{"formula": "ZrMo2IrSi4", "sg": "#6", "xc": "PET-OMat-S (machine-learned potential)", "bulk modulus [GPa]": 184}
{"formula": "GaTaO4 (gallium tantalate)", "sg": "#141", "xc": "MACE-MPA-0 (machine-learned potential)", "bulk modulus [GPa]": 233}
{"formula": "Fe2Pt3Ni3", "sg": "#99", "xc": "PET-OMat-S (machine-learned potential)", "bulk modulus [GPa]": 138}
{"formula": "InGa3N3As", "sg": "#38", "xc": "GFN1-xTB (tight binding)", "bulk modulus [GPa]": 82}